We ran VASP (PBEsol) on ZrN (B1) evaluated at 0.33 on the N-richness scale and found that its average work function is 2.43 eV and its workfunction spread is 0 meV.

When PtIn2 (C1) at In richness 0.8 is calculated with DFT (PBE), the average work function is 4.09 eV, the workfunction spread is 25 meV and the surface stress (mean) is 0.0852 N/m.